First-principles data

Compound	System	Method	Remark	Result
InGaZnO4 (amorphous)	O atom (bonded to 3 In; 3.30 Å from the defect) at an O vacancy (charge 0; the missing O was bonded to 3 In and 1 Zn; nearest metals Zn at 1.6 Å, In at 1.6 Å, In at 2.3 Å, In at 2.5 Å and Ga at 3.6 Å)	LAK on r2SCAN geometries	such values missed their lab check; a learned potential made the glass	electric quadrupole coupling constant C_Q of the O-17 nucleus 4.36 MHz
m-HfO2 (space group P21/c) with substitutional La at 6.25% and Si at 3.12% of cation sites plus charge-compensating vacancies at 1.56% of O sites	stress-free, one quasi-random Hf29La2SiO63 cell	r2SCAN+rVV10	-	lattice angle β 99.0 deg; cell volume normalised by the number of cation sites 35.10 Å³
chlorinated monoclinic HfO2 (-111) slab, with terminal Cl at 2.3 per nm² and bridging Cl at 6.9 per nm²	etch step *HfCl3 + HF(g) → *HfCl3-F + H (on 1 O) (HF splitting its H-F bond), 1.31 nm² cell	r2SCAN+rVV10	not checked against measurements; includes the strain of a crowded layer	E(TS) − E(adsorbed state) 1.04 eV; relative energy of the transition state, with the separated reactants as zero 0.66 eV; activation energy of the reverse reaction 0.37 eV
reaction Cu(iPr-amd)* → Cu* + iPr-amd* on Al-terminated θ-CuAl2(001)	iPr-amd: N,N'-diisopropylacetamidinate	harmonic transition-state theory on optB88-vdW//rev-vdW-DF2	the same calculation in rev-vdW-DF2 missed its lab check on barriers; the surface itself rearranges; the saddle has no imaginary mode on a rigid slab	log10 of the reverse reaction rate per site in s⁻¹ at unit coverages and 300 °C 6.3
reaction Ir(C2H4)2(Cp)* + O* → Ir(C2H4)2* + cyclo[CH(O)CHCHCHCH]* on Ir(111)	-	harmonic transition-state theory on rev-vdW-DF2	this method missed its lab check on barriers; only an estimate, as no saddle converged	log₁₀(k_1/s⁻¹), forward step, per site with θ = 1 for each adsorbed reactant, T = 200 °C 10.2; log₁₀(k_1/s⁻¹), forward step, per site with θ = 1 for each adsorbed reactant, T = 300 °C 10.6; log₁₀(k_1/s⁻¹), forward step, per site with θ = 1 for each adsorbed reactant, T = 400 °C 10.8; log10 of the reverse reaction rate per site in s⁻¹ at unit coverages and 300 °C -9.5
one K atom on free-standing monolayer h-BN with a four-atom hole (one N and its three neighbours)	-	RPBE on r2SCAN+rVV10 geometries	the same calculation in r2SCAN+rVV10 missed its lab check	adsorption energy at the most stable site, relative to the isolated atom (positive = bound) 2.79 eV; transition-state energy for penetration relative to the free atom -2.08 eV; energy of the most strongly bound site measured from the adatom state on the pristine sheet -2.86 eV; energy at the through-sheet saddle point with respect to an adatom on the defect-free sheet -2.16 eV
atomic H adsorbed on Mo(110) precovered with 10.7 O per nm²	1.12 nm² cell	optB88-vdW//rev-vdW-DF2	the same calculation in rev-vdW-DF2 missed its lab check on clean surfaces; the layer rearranges into a lower form than its reference; the layer has a lower arrangement that the search missed	ΔE_form, H2(g) reference -0.43 eV; coverage-induced change in adsorption energy from the clean surface (positive if weaker) 0.24 eV
Cp adsorbed on Si-terminated TaSi2(10-12)	-	rev-vdW-DF2	-	q_ads (Bader) -0.66 e; adsorption-induced work function change at a coverage of one adsorbate per 1.53 nm² -0.46 eV; largest harmonic frequency of the adsorbed species 3132 1/cm